Computed values

When CdSeS in P2_13 (temperature: 600, bands: hse06, carriers: holes, doping: 19) is calculated with r2SCAN's bands fitted to HSE06's (with spin-orbit coupling), the HSE06 band gap of the underlying bands, including spin–orbit coupling is 1.81 eV. When the (0001) face of Cs2TlIBr2 in P-3m1 is calculated with DFT-r2SCAN, the surface energy γ is 0.15 J/m^2. When LuBeAsTe in P3m1 (temperature: 300) is calculated with DFT-r2SCAN, the κph ∥ c (300 K, BTE, r2SCAN) is 8.21 W/m-K. We ran DFT-r2SCAN on CuTi6NbN8 in Fm-3m and found that its total magnetic moment per atom is 0.00 μB per atom. We ran DFT-r2SCAN on Ga2Al4O9 in P-3c1 (temperature: 300) and found that its κph ∥ c (300 K, BTE, r2SCAN) is 17.69 W/m-K. When BaLaZnTl in F-43m is calculated with DFT-r2SCAN, the density is 6.95 g cm⁻³, the atomisation energy per atom is 2.70 eV atom⁻¹ and the total DOS at the Fermi energy is 0.537 per eV per atom. When LiMgIn3P4 in I222 is calculated with DD-r2SCANH with spin-orbit coupling, the energy by which the lowest direct gap exceeds the band gap with the DD-r2SCANH functional is 0.00 eV. We ran r2SCAN+rVV10 on WB2S4 in R3m and found that its heat of formation is -0.66 eV atom⁻¹.